DFT results

PET-MAD-S 1.6 (machine-learned potential) predicts that Ta2ZrSi2C5 [#156] has a compression modulus of 195 GPa.
GGA-PBEsol predicts that TiTaWAl [#216] has a cell volume per atom of 16.1 A^3/atom.
HSE gives HfZrHg2 [P4mm] a cell volume per atom of 21.5 A^3/atom.
r²SCAN predicts that B5N4As [#44] (remark: without LO-TO splitting) has a highest optical phonon frequency at Γ of 1121 cm^-1.
r²SCAN gives Ca2Zn4S5Se [#156] a calculated direct band gap of 1.889 eV.
SevenNet-0 (machine-learned potential) gives Cu5In [#189] a cell volume per atom of 13.5 A^3/atom.
GGA-PBEsol gives MnIn12 [#204] a compression modulus of 45 GPa.
HSE predicts that Mo2IrRh [#123] has a compression modulus of 329 GPa.
LDA predicts that NaAlSe2 [#15] ((001)-plane biaxial strain: +1.6%) (remark: doubtful: it relaxed to a cell whose proportions differ from the given one's by over 8%) has a ΔE vs. the undeformed cell of 1.407 meV per atom and an average in-plane normal stress (+ tensile, − compressive) of 0.602 GPa.
B3LYP predicts that SrCrO4 [#141] (keeping the CaCrO4 lattice) has a calculated direct band gap of 3.990 eV.
r²SCAN gives Y3Co2Ga [P4/mmm] (-2.25% biaxial strain in the (001) plane) a (001) out-of-plane strain of 1.675 %.
When unstrained Ag (Fm-3m) is measured, the plasma energy is 8.81 eV. LDA predicts that fcc Ag ((110)-plane biaxial strain: +0.75%) has an electronic DOS in a window of about ±0.2 eV centered on the Fermi energy of 0.257 states/eV per atom, a mean magnitude of the group velocity on the Fermi surface of 14.35 10⁵ m/s, a ħω_p (directional average) of 9.345 eV, a mean ρ0 × λ over crystal directions of 8.186 10⁻¹⁶ Ω m², a ΔE vs. the undeformed cell of 1.033 meV per atom and an average in-plane normal stress (+ tensile, − compressive) of 1.503 GPa.